Calculated properties

According to r²SCAN, a-Al2O3 on Ga2AsSb (remark: a learned potential made the glass; this method failed its lab check) has a dielectric layer mass density of 3.015 g cm⁻³ and an electronic dielectric constant of the gate insulator of 2.713.
At the r²SCAN with HSE06 band edges level, Mg on the Nb site (Mg(Nb)) in NbMg2N3 [C2/c, monoclinic] shows a classical electron capture barrier for charge state -2 of 0.27 eV.
According to r²SCAN, the 193Ir Mössbauer spectrum of CaIr4Ga6 [I-42m] has a quadrupole splitting ΔEQ of Ir of 3.83 mm/s, an EFG Vzz (Ir) of 24.8 ×10²¹ V/m² and an asymmetry parameter η of the Ir EFG tensor of 0.11.
At the r²SCAN level, ordered Ga0.25Al0.75N [P-43m, cubic] shows a largest linear electro-optic coefficient of 0.56 pm/V, a maximum electro-optic figure of merit n³r of 5.41 pm/V and a maximum n³r/ε with ε along the applied field of 0.64 pm/V.
At the r²SCAN with spin–orbit coupling level, holes in the valence band of Al6Sr2O11 [Pnnm, orthorhombic] (remark: The holes are so heavy that they may hop rather than move in bands, which the calculation assumes) shows a Seebeck coefficient α for a doping density of 1e+18/cm³ at 300 K of 697 uV/K, a Seebeck coefficient α for a doping density of 1e+19/cm³ at 300 K of 499 uV/K, a Seebeck coefficient α for a doping density of 1e+20/cm³ at 300 K of 298 uV/K and a Seebeck coefficient α for a doping density of 1e+21/cm³ at 300 K of 77 uV/K.
According to r²SCAN with spin–orbit coupling, Rh9FeMn2 [P4/mmm, tetragonal] has a μ_orb of Mn (spins ∥ c) of 0.020 Bohr magnetons, a μ_orb of Fe (spins ∥ c) of 0.057 Bohr magnetons, an orbital moment μL of Mn with magnetisation parallel to [110] of 0.023 Bohr magnetons and an orbital moment μL of Fe with magnetisation parallel to [110] of 0.062 Bohr magnetons.
According to r²SCAN with spin–orbit coupling, CuPt6Rh [P4/mmm, tetragonal] has a MAE/V of 5.98 MJ/m³, an E_MAE of 4.4 meV per magnetic atom, a magnetic anisotropy field HK of 58 T, a magnetic hardness parameter of 10.56 and an upper bound on (BH)_max of 13 kJ/m³.
According to r²SCAN shifted to the HSE06 gap, TiNp2Na3S6 [C2/m, monoclinic] has a real refractive index (589 nm) of 1.72.